DFT results

formula & symmetry & system & functional & remark & defect formation energy [eV] \\
\hline
HfSSe & #164 & neutral Se monovacancy, 24-atom cell, from the pure elements & LDA & doubtful: it includes the strain energy of another functional's geometry & 3.70 \\
LaYAl$_{2}$O$_{6}$ & #155 & neutral Y monovacancy, 40-atom cell, from the pure elements & r²SCAN & - & 13.10 \\
ordered Hf$_{0.25}$Zr$_{0.75}$O$_{2}$ & #25 & neutral O monovacancy (site 3 of 6), 24-atom cell, from the pure elements & MACE-MPA-0 (machine-learned potential) & - & 5.72 \\
α-Li$_{3}$N & - & neutral Li monovacancy (6-fold site), 32-atom cell, Li-rich & PET-OMat-S (machine-learned potential) & - & 1.12 \\
Co$_{2}$FeAl & #225 & neutral Fe monovacancy, 32-atom cell, from the pure elements & PBEsol & - & 2.66 \\
HfTi$_{2}$Si$_{3}$C$_{6}$ & #157 & neutral Si monovacancy, 36-atom cell, from the pure elements & PBE & - & 6.72 \\
WMo2Si6 & C222 & neutral W-on-Mo antisite, 36-atom cell, from the pure elements & rSCAN & doubtful: it includes the strain energy of another functional's geometry & 0.59 \\
CdBiO$_{2}$Br & #11 & neutral Cd monovacancy, 30-atom cell, from the pure elements & AM05 & doubtful: it includes the strain energy of another functional's geometry & 5.28 \\
TiMnO$_{3}$ & #161 & neutral Mn monovacancy, 40-atom cell, from the pure elements & PBE & doubtful: it includes the strain energy of another functional's geometry & 1.39 \\
TiSnS$_{3}$Se & #156 & neutral Ti monovacancy, 24-atom cell, from the pure elements & PBE+D3(BJ) & - & 7.12 \\
LiHS & #26 & neutral H monovacancy (site 1 of 2), 24-atom cell, from the pure elements & PBEsol & - & 1.72 \\
Ni$_{23}$B$_{6}$ & #225 & neutral Ni monovacancy (next to 4 Ni), 29-atom cell, B-rich & PET-OMat-S (machine-learned potential) & - & 0.69 \\